Computed values

r2SCAN+rVV10 run on Sc₂O₃(110) (bixbyite type)/Nb(110) interface (remark: this method failed a lab check: a work of adhesion's change between two substrates) finished: work of interfacial separation per unit area = 1.71 J/m2, work of adhesion W_ad (at most 2γ_metal) = 1.71 J/m2, wetting angle = 108 deg
r2SCAN+rVV10 run on ZnAl₂O₄(110) (Fd3̄m) covered by ZnGa₂O₄(110) (Fd3̄m) finished: interface separation energy = 4.56 J/m2, shortest distance across the interface = 1.91 Å, interface dipole = -0.121 eV
r2SCAN+rVV10 run on LaMg(110) (Pm3̄m) covered by NbN(101̄0) (P6̄m2) finished: interface separation energy = 2.48 J/m2, shortest distance across the interface = 2.30 Å, work function difference (film minus the substrate) = 2.20 eV
r2SCAN+rVV10 run on Fm-3m KBr(100) on F-43m Li2AgSb(100) finished: interface separation energy = 0.496 J/m2, shortest distance across the interface = 2.70 Å, interface dipole = -1.50 eV
r2SCAN+rVV10 run on ZnS(100) (F4̄3m) covered by MgSe(100) (Fm3̄m) finished: interface separation energy = 0.889 J/m2, shortest distance across the interface = 2.66 Å, interface dipole = -0.425 eV
r2SCAN+rVV10 run on P4/nmm ThOTe(001) on P42/mnm ZnF2(100) finished: interface separation energy = 0.206 J/m2, shortest distance across the interface = 3.00 Å, interface dipole = -0.501 eV
r2SCAN+rVV10 run on BN(0001) (P6₃/mmc) covered by AuZn(111) (Pm3̄m) (remark: this method failed a lab check: work of separation) finished: interface separation energy = 0.505 J/m2
r2SCAN+rVV10 run on Fm-3m Ag(110) on Cmc21 BaMgF4(010), fit 2 (remark: this method failed a lab check: work of separation) finished: interface separation energy = 0.419 J/m2
r2SCAN+rVV10 run on P6/mmm YCu5(0001) on Fm-3m Li2O(111) (remark: this method failed a lab check: work of separation) finished: interface separation energy = 0.766 J/m2
r2SCAN+rVV10 run on CdZnTe₂(001) (P4̄m2) [zincblende (100)] covered by BaS(100) (Fm3̄m) finished: interface separation energy = 0.673 J/m2, shortest distance across the interface = 2.32 Å, interface dipole = -1.60 eV
r2SCAN+rVV10 run on Fm-3m Pd(111) on Fd-3m SrPd2(111) finished: interface separation energy = 2.64 J/m2, shortest distance across the interface = 2.69 Å, work function difference (film minus the substrate) = 2.42 eV
r2SCAN+rVV10 run on Sc₂O₃(110) (bixbyite type)/Ir(001) interface (remark: this method failed a lab check: a work of adhesion's change between two substrates) finished: work of interfacial separation per unit area = 1.73 J/m2, work of adhesion W_ad (at most 2γ_metal) = 1.73 J/m2, wetting angle = 121 deg
r2SCAN+rVV10 run on LaN(100) (Fm3̄m) covered by PbSe(100) (Fm3̄m) finished: interface separation energy = 0.697 J/m2, shortest distance across the interface = 2.65 Å, interface dipole = 1.26 eV
r2SCAN+rVV10 run on Y₂O₃(110) (Ia3̄) covered by YAlO₃(001) (Pnma) finished: interface separation energy = 2.13 J/m2, shortest distance across the interface = 2.16 Å, interface dipole = 2.14 eV
r2SCAN+rVV10 run on P63/mmc Ru(0001) on Pnnm CrB4(001) finished: interface separation energy = 5.49 J/m2, shortest distance across the interface = 2.18 Å, work function difference (film minus the substrate) = 0.272 eV
r2SCAN+rVV10 run on Mg₂SiO₄(100) (olivine type)/Rh(001) interface (remark: this method failed a lab check: a work of adhesion's change between two substrates) finished: work of interfacial separation per unit area = 1.12 J/m2, work of adhesion W_ad (at most 2γ_metal) = 1.12 J/m2, wetting angle = 130 deg
r2SCAN+rVV10 run on SnO₂(100) (P4₂/mnm) covered by SiO₂(001) (P4₁2₁2) finished: interface separation energy = 2.05 J/m2, shortest distance across the interface = 1.67 Å, interface dipole = 3.73 eV
r2SCAN+rVV10 run on Ca₄P₂O(001) (I4/mmm) covered by KCl(100) (Fm3̄m) finished: interface separation energy = 0.794 J/m2, shortest distance across the interface = 2.80 Å, interface dipole = -0.976 eV
r2SCAN+rVV10 run on TiO₂(101) (I4₁/amd) covered by HfS₂(0001) (P3̄m1) finished: interface separation energy = 0.267 J/m2, shortest distance across the interface = 2.79 Å, interface dipole = -0.0543 eV
r2SCAN+rVV10 run on Al₂O₃(100) (β-gallia structure)/Pd(001) interface (remark: this method failed a lab check: a work of adhesion's change between two substrates) finished: work of interfacial separation per unit area = 0.860 J/m2, work of adhesion W_ad (at most 2γ_metal) = 0.865 J/m2, wetting angle = 126 deg; vs measured: Pd on Al2O3: work of adhesion 0.477 J/m² (polycrystal, liquid metal)
r2SCAN+rVV10 run on Ca₂GeO₄(101) (Pnma) covered by CaSO₄(001) (Cmcm), fit 2 finished: interface separation energy = 0.853 J/m2, shortest distance across the interface = 2.26 Å, interface dipole = 2.06 eV
r2SCAN+rVV10 run on Bi₂TeO₆(110) (Cmce) covered by Bi₂MoO₆(110) (Pca2₁) finished: interface separation energy = 1.90 J/m2, shortest distance across the interface = 1.99 Å, interface dipole = -0.574 eV
r2SCAN+rVV10 run on I-42d CuInS2(110) on P63/m Si3N4(10-10) finished: interface separation energy = 1.24 J/m2, shortest distance across the interface = 1.92 Å, interface dipole = -0.00705 eV
r2SCAN+rVV10 run on Al₂O₃(0001) (R3̄c) covered by Au(100) (Fm3̄m), fit 4 (remark: this method failed a lab check: work of separation) finished: interface separation energy = 0.987 J/m2